DFT results

In2Bi2Se5 [P-3m1], -1.5% equibiaxial strain in (0001) by HSE06+D3(BJ) -> strain energy 3.108 meV/atom, average in-plane normal stress (+ tensile, − compressive) -1.361 GPa
YSc2InN4 [I4/mmm], +1% uniaxial strain along [110] by PET-MAD-S 1.6 (machine-learned potential) -> strain energy 1.179 meV/atom, uniaxial normal stress (compression negative) 2.950 GPa